DFT results

## GeB3 (Imma), (110) slab, terminated by B over 2 B, from the bulk band edges
HSE results
E_vac − E_VBM: 5.15 eV

## Ba2P7Br (P21/m), (001) slab, terminated by P over P and Ba, from the bulk band edges
r²SCAN+rVV10 results
E_vac − E_VBM: 4.63 eV

## BaUO4 (Pbcm), (001) surface, ending in O over UO, from the bulk band edges
r²SCAN results
E_vac − E_VBM: 5.68 eV

## calcium gallium sulfide (CaGa2S4) (Fddd), (011) slab, terminated by S over 3 S, from the bulk band edges
HSE results
E_vac − E_VBM: 7.65 eV

## HfMnO3 (R-3), (0001) slab, terminated by Mn over 3 O, from the bulk band edges
r²SCAN+U results
E_vac − E_VBM: 4.88 eV

## monoclinic WNb12O33, (001) slab, terminated by a half-occupied layer of O over O and Nb, from the bulk band edges
HSE results
E_vac − E_VBM: 8.55 eV

## Bi2BaF8 (C2/m), (001) slab, terminated by F over 2 F, from the bulk band edges
HSE results
E_vac − E_VBM: 7.76 eV

## Mg7Sr6H26 (C2/m), (001) slab, terminated by 2 H over 2 Mg, from the bulk band edges
HSE results
E_vac − E_VBM: 5.78 eV

## Ga6Sr5O14 (P21/c), (101) slab, terminated by a half-occupied layer of O over a half-occupied layer of O and O, from the bulk band edges
r²SCAN results
E_vac − E_VBM: 6.03 eV

## C6H8Cl2CuN2 (C2/m), (001) surface, ending in 2 H over 2 H, from the bulk band edges
r²SCAN+rVV10 results
E_vac − E_VBM: 5.24 eV

## NbBa3P3O (Pnma), (001) slab, terminated by Ba3P over 2 P, from the bulk band edges
HSE results
E_vac − E_VBM: 3.47 eV

## In2ZnAg2S5 (Cm), (010) slab, terminated by In2ZnAg2S5 over In2ZnAg2S5, from the bulk band edges
HSE results
E_vac − E_VBM: 6.01 eV